Computed values

RPBE gives interstitial H at the Σ5 (310)[001] symmetric tilt grain boundary in fcc Cu (one H atom per 0.20 nm² of boundary, pulled along its normal at 0 K with the lateral lattice held, 40-site bicrystal 3.6 Å across at its narrowest with boundaries 12 Å apart) (remark: not checked against measurements; usually a few % past an instability) a maximum normal stress in a first-principles tensile test of 11.2 GPa. HSE06 gives monoclinic zirconia a Zr–O distance (3rd to 5th nearest O atoms) of 2.15 Å and a radial force constant per pair for the 3rd to 5th shortest Zr–O distances of 3.3 eV/Å². HSE06 gives the (C_Si–Ti_Si) defect complex in 4H-silicon carbide (4H polytype, charge -1, spin 1/2, on the quasi-cubic site of Si and the quasi-cubic site of Si, about C1 symmetry, nucleus: Si with 4 C at 1.83 to 1.90 Å, 3.15 Å from the atom with the most spin) (remark: rough, as it's sensitive to the k-mesh; the isotropic part lacks core polarization) a ²⁹Si a_iso of -30.1 MHz and a ²⁹Si anisotropic HFCC A_aniso (A∥ = A_iso + 2A_aniso) of -1.05 MHz. DD-PBE0 on HSE06 geometries predicts that Ta on Hf's site next to interstitial H in HfO2 (Pca21) (charge -3, spin 1/2, about C1 symmetry, nucleus: Hf with 7 O at 2.06 to 2.19 Å, 3.48 Å from the atom with the most spin) (remark: the electron may be partly the host's own) has a Voronoi spin population of the atom of 0.006 electrons. r2SCAN on r2SCAN+rVV10 geometries gives an O atom (bonded to C and Si, and to Si of the surface) of intact adsorbed SiPh(OMe)3 on dried amorphous SiO₂ surface with strained, exposed Si and a free OH density of 1.4 nm⁻² (adsorption density 0.69 nm⁻²) (remark: one small patch, and a learned potential made the glass; the surface is metastable, as it has a lower form; at best metastable, as a reacted form is lower) an O Bader charge (ground state) of -1.44 e, a Bader charge on core-ionised O, counting the hole's positive charge of -0.85 e and a gain in QTAIM electron population of the adsorbate due to the core hole (exaggerates the charge transfer) of 0.12. r2SCAN+rVV10 gives an isolated Ag adatom at the A-type step (square microfacet) of Ti(0001) (remark: this method missed its lab check on metal adatoms) an adsorption energy at the step foot, relative to the free atom (negative = bound) of -3.618 eV. r2SCAN predicts that interstitial Hf in BN (F-43m) (in the lowest form on its migration path) (remark: not checked against measurements) has a minimum principal component of the elastic dipole tensor, charge state +4, Fermi level at the valence band maximum (positive for expansion) of 59.4 eV, an intermediate principal component of the defect elastic dipole in charge state +4, Fermi energy at the valence-band maximum, positive for a defect that expands the host of 61.5 eV and a P1 in the +4 charge state for EF = Ev (elastic dipole principal values ordered P1 ≥ P2 ≥ P3, positive for dilatation of the crystal) of 61.5 eV. TASK predicts that O vacancy close to the Ge(001)/GeO₂ interface (site in the amorphous GeO₂ film, 0.4 Å off interface 1, CN = 2 (Ge)) (remark: one site in one model; the same calculation in HSE06 missed its lab check) has a Hubbard U of the defect level, U_eff, with q = 0 as the middle charge state of 1.78 eV and a Hubbard U of the defect level, U_eff, with q = -1 as the middle charge state of -0.55 eV.